compound & space group & case & theory & remark & electron affinity χ [eV] \\
\hline
alpha-TiCl3 & - & atomically thin sheet, 1 layer & r2SCAN+D3(BJ) & - & 5.05 \\
Bi3SbS3Te3 & - & sheet & DFT (r2SCAN) & doubtful & 4.85 \\
HfTiO4 (100) & I-4m2, tetragonal & 5.8 Å film & hybrid DFT (HSE06) & - & 3.54 \\
Mg2ZnO3 (001) & Immm, orthorhombic & 4.5 Å film & DFT (r2SCAN) & - & 3.15 \\